Simulation summary

SiO2/Si(001) at 1.5% biaxial tensile strain, Si atom (bonded to 3 Si at 2.37 to 2.48 Å; 2.1 Å from the defect's centre; 8.6 Å into the Si from the interface) at a Si vacancy (charge +1; spin moment 1 μB; 7.6 Å into the Si from the interface) in a stack
functional: PBEsol ΔSCF on HSE06 geometries
remark: atoms' shifts narrowly missed their lab check; one small model of the interface; the mean of any spin-split line; the frozen core made Si's shifts 12% too large in test molecules
Si 2p core-level shift relative to the mean binding energy inside defect-free Si: 0.38 eV